When Bi3SY5 [P63/mcm, no. 193] is calculated with r²SCAN+rVV10, the B_0 is 72 GPa.